{"compound": "NbW4Mo5", "space_group": "P4/mmm", "method": "MACE-MPA-0 (machine-learned potential)", "bulk modulus [GPa]": 326}
{"compound": "Co4ZnAl3 intermetallic", "space_group": "P4/mmm", "system": "lattice fixed to that of Co4ZnGa3", "method": "PET-OMat-S (machine-learned potential)", "bulk modulus [GPa]": 153}
{"compound": "Mg2HgBN3", "space_group": "I4/mmm", "method": "DFT-r2SCAN", "bulk modulus [GPa]": 119}
{"compound": "LiVPtHg intermetallic", "space_group": "F-43m", "system": "lattice fixed to that of LiVPtZn", "method": "DFT-HSE06", "bulk modulus [GPa]": 261}
{"compound": "AgO3Se", "space_group": "P21/m", "method": "DFT-PBEsol", "bulk modulus [GPa]": 84}
{"compound": "GeS4Sn2Zn", "space_group": "Pm", "method": "rVV10", "bulk modulus [GPa]": 27}
{"compound": "Y2IrZn intermetallic", "space_group": "P4/mmm", "method": "SevenNet-l3i5 (machine-learned potential)", "bulk modulus [GPa]": 84}
{"compound": "scandium indium nitride Sc2InN", "space_group": "R-3m", "method": "SevenNet-0 (machine-learned potential)", "bulk modulus [GPa]": 135}
{"compound": "rubidium magnesium cadmium phosphide RbMg3CdP3", "space_group": "Pmm2", "method": "PET-OMat-S (machine-learned potential)", "bulk modulus [GPa]": 29}
{"compound": "Bi2Ga4InP3", "space_group": "R3m", "method": "MACE-MPA-0 (machine-learned potential)", "bulk modulus [GPa]": 54}
{"compound": "chromium silver zinc selenide Cr4AgZnSe8", "space_group": "F-43m", "method": "PET-OMat-S (machine-learned potential)", "bulk modulus [GPa]": 69}
{"compound": "C2GaGeW4", "space_group": "P-6m2", "method": "MACE-MPA-0 (machine-learned potential)", "bulk modulus [GPa]": 219}
{"compound": "BeZn3TeS3", "space_group": "Amm2", "method": "PET-OMAD-S+D3(BJ) (machine-learned potential)", "bulk modulus [GPa]": 76}
{"compound": "MgZrCoRh intermetallic", "space_group": "P-42m", "method": "DFT-r2SCAN", "bulk modulus [GPa]": 146}
{"compound": "sodium lutetium chloride Na3LuCl6", "space_group": "R3", "method": "PET-OMat-S (machine-learned potential)", "bulk modulus [GPa]": 21}
{"compound": "Cd3Zn5S6Se2", "space_group": "P3m1", "method": "Stillinger-Weber (force field)", "bulk modulus [GPa]": 78}